First-principles data

Within rev-vdW-DF2, the band of the O-H stretch of weakly hydrogen-bonded OH bonded to Hf and Si (one mode per cell) at the reacting site after the step O-HfCl3* + tBuOH → O-HfCl2(OtBu)* + HCl (earlier: HfCl4 binds at O-H and loses Cl as HCl) on α-cristobalite SiO2(101) surface with 4.9 single silanol groups per nm² (computational cell 1.6 nm² in area) (remark: the product may have lower forms) is found to have an average length of the stretching bonds of 0.985 Å.